First-principles data

Task: estimate the rSCAN result for InBr2I in P63/mmc (remark: doubtful: it includes the strain energy of another functional's geometry).
Answer: E_f -0.51 eV atom⁻¹

Task: estimate the DFT-r2SCAN result for Co8Ru in I4/mmm, No. 139.
Answer: E_f 0.03 eV atom⁻¹

Task: estimate the DFT-HSE06 result for NiAg2 in P-3m1, No. 164 (remark: doubtful: it includes the strain energy of another functional's geometry).
Answer: E_f 0.29 eV atom⁻¹

Q: What does DFT (LDA) give for Ga2Zn2YSr in P-3m1, No. 164 (remark: doubtful: it includes the strain energy of another functional's geometry)?
A: The E_f is -0.52 eV atom⁻¹.

Q: What does r2SCAN+D3(BJ) give for TaSnVS6 in Cm, No. 8?
A: The E_f is -0.97 eV atom⁻¹.

Q: What does DFT (LDA) give for NiRhSi3Ge in P2_1/m, No. 11 (remark: doubtful: it includes the strain energy of another functional's geometry)?
A: The E_f is -0.42 eV atom⁻¹.

Q: What does MACE-MPA-0 (machine-learned potential) give for SrMgAl4 in F-43m?
A: The E_f is -0.10 eV atom⁻¹.

Task: estimate the PET-MAD-S 1.6 (machine-learned potential) result for PbRhIrSc3 in I4/mmm, No. 139.
Answer: E_f -0.88 eV atom⁻¹

Q: What does r2SCAN+D3(BJ) give for Sc2SeO5 in Aem2, No. 39?
A: The E_f is -2.72 eV atom⁻¹.

Task: estimate the DFT-PBEsol result for AgIr2LiO6 in R3, No. 146.
Answer: E_f -0.80 eV atom⁻¹

Q: What does r2SCAN+D3(BJ) give for ordered Zr0.25Ti0.75Te2 in R-3m, No. 166?
A: The E_f is -0.86 eV atom⁻¹.

Task: estimate the DFT-HSE06 result for BiGaCl6 in R-3.
Answer: E_f -1.00 eV atom⁻¹

Q: What does N12 give for Ba2SrAl2SnS9 in P-3m1?
A: The E_f is -0.99 eV atom⁻¹.

Q: What does MS1 give for Sc6O in P-31m?
A: The E_f is -0.86 eV atom⁻¹.

Q: What does RPA@r2SCAN give for RhRuTiB in F-43m, No. 216?
A: The E_f is -0.35 eV atom⁻¹.

Task: estimate the OFR2 result for Pb2SrSe3 in Immm, No. 71.
Answer: E_f -1.16 eV atom⁻¹

Q: What does DFT (LDA) give for Bi2Sc6SbSe3 in C2/m, No. 12 (remark: doubtful: it includes the strain energy of another functional's geometry)?
A: The E_f is -1.30 eV atom⁻¹.

Q: What does DFT-PBEsol give for ordered NbCoGe0.5Si0.5 in Pmc2_1, No. 26?
A: The E_f is -0.68 eV atom⁻¹.

Q: What does SevenNet-0 (machine-learned potential) give for PdNiSi in P4/nmm, No. 129?
A: The E_f is -0.66 eV atom⁻¹.

Q: What does DFT-HSE06 give for Tl2Cu3SeS in R3m, No. 160 (remark: doubtful: it includes the strain energy of another functional's geometry)?
A: The E_f is -0.21 eV atom⁻¹.

Q: What does DFT-r2SCAN give for Pd6SiC2 in P-6?
A: The E_f is 0.23 eV atom⁻¹.

Task: estimate the WC result for Pt7AuSn in Imm2 (remark: doubtful: it includes the strain energy of another functional's geometry).
Answer: E_f -0.10 eV atom⁻¹

Task: estimate the WC result for TaTiC in R3m (remark: doubtful: it includes the strain energy of another functional's geometry).
Answer: E_f -0.66 eV atom⁻¹

Task: estimate the PET-OMat-S (machine-learned potential) result for ZnAu5Ag4 in P2/m, No. 10.
Answer: E_f -0.11 eV atom⁻¹